DFT results

## rock-salt CaO [Fm-3m], holes
PBEsol on HSE06 bands + spin-orbit coupling results
density of states mass of all valleys at 300 K: 2.5 m_e
effective density of states at 300 K: 10 ×10¹⁹ per cm³
modelled Seebeck coefficient at 1e18 per cm3 at 300 K: 580 μV/K
modelled highest power factor at 300 K: 9.0 μW/(cm K²)
electronic permittivity: 3.40
static permittivity: 16.5